At the r2SCAN on r2SCAN+rVV10 geometries level, a freestanding (100)-oriented tetragonal Hf<sub>0.5</sub>Zr<sub>0.5</sub>O<sub>2</sub> (P42/nmc) thin film with a thickness of 8 cation layers (indexed with a = 3.6 Å, b = 3.6 Å, c = 5.2 Å, Hf and Zr on alternating planes, each surface with 3 NH in place of O per 37 Å²) (remark: not checked against measurements; the bare film is only metastable; it may have no barrier to the lower form; only metastable) shows a reaction energy relative to the bare film per O replaced by NH, with NH<sub>3</sub> consumed and H<sub>2</sub>O released (negative if favorable) of 0.914 eV.